Calculated properties

- Sc<sub>3</sub>GaO<sub>6</sub> [#148], Ge on the Ga site (site 1 of 2), 1 of 4 replaced: DFT (PBEsol) substitutional energy 2.50 eV
- β-Ga<sub>2</sub>Se<sub>3</sub>, Mo on the Ga site (site 1 of 2), 1 of 12 replaced: DFT (r2SCAN) substitutional energy 2.38 eV
- RhPd7 [Fm-3m], Mn substituting for Rh, 1 in 4: DFT (PBEsol) substitutional energy -0.89 eV
- Cu<sub>3</sub>SbS<sub>4</sub> [#31], Cr on the Cu site (site 1 of 2), 1 of 12 replaced: DFT (PBEsol) substitutional energy -0.52 eV